## orthorhombic MnFeGe in Pmmn, #59, (001)-plane biaxial strain: +0.8%
LDA results
D(E) averaged from about 0.2 eV below to about 0.2 eV above EF: 0.718 states/eV per atom
DOS spin polarization near EF: -23.10 %
largest local spin magnetic moment μ_spin: 2.487 μ_B
magnetocrystalline anisotropy energy E_MCA (positive favors an easy axis): -0.056 meV atom⁻¹
uniaxial magnetocrystalline anisotropy constant Ku (positive for easy axis): -0.740 MJ/m³
orbital magnetic moment μL of the most magnetic species: 0.035 μ_B

## orthorhombic Zr3NiO in Cmcm, #63, +1% axial strain along [100] at fixed cross-section
EV93 results
D(E) averaged from about 0.2 eV below to about 0.2 eV above EF: 0.719 states/eV per atom